First-principles data

| Crystal | Symmetry | System | Theory | Result |
|---|---|---|---|---|
| Pd6Sn2Ge | P-62m | Mössbauer signal from 119Sn nuclei | r²SCAN | isomer shift against CaSnO3 or SnO2 (Sn) 1.62 mm/s; quadrupole splitting (Sn) -1.00 mm/s; field gradient Vzz (Sn) 12.1 ×10²¹ V/m²; field gradient's asymmetry (Sn) 0.00 |
| Pu2Cl5 | C2/c | - | r2SCAN+rVV10 shifted to the HSE06 gap | calculated onset above band gap 0.02 eV; onset of direct absorption at 10 per μm 0.46 eV; direct absorption at 589 nm 1.7 per μm; efficiency of an ideal solar cell 0.5 μm thick by direct absorption 9.5 % |
| La2WO6 | P21/c | - | r²SCAN | field gradient Vzz (La) -13.2 ×10²¹ V/m²; field gradient's asymmetry (La) 0.61; quadrupole coupling size (La) 65.8 MHz; highest NQR line (La) 13.6 MHz; field gradient Vzz (W) -6.85 ×10²¹ V/m²; field gradient's asymmetry (W) 0.15 |
| Ba3Cr2O8 | C2 | - | r2SCAN+U | electron mass (at 3° from a) 8.8 m_e; electron mass (along b) 14 m_e; electron mass (at 3° from the normal to the ab plane) 22 m_e |
| LaSc3Pt2 | Pmc21 | - | r²SCAN | interband ε2 (0.5 eV) 95; interband ε2 (0.75 eV) 47; interband ε2 (1 eV) 26; interband ε2 (1.25 eV) 23; interband ε2 (1.5 eV) 25; interband ε2 (2 eV) 17 |
| MnIr2Pt | P4/mmm | - | r²SCAN | volume 14.2 Å³/atom |
| WNi3Pt4 | I4/mmm | - | r²SCAN | energy of formation -0.17 eV/atom |
| Sc2HfB6 | P6/mmm | - | r²SCAN | states at Fermi level with spin-orbit coupling 0.24 per eV per atom; cohesive energy with spin-orbit coupling 6.66 eV/atom |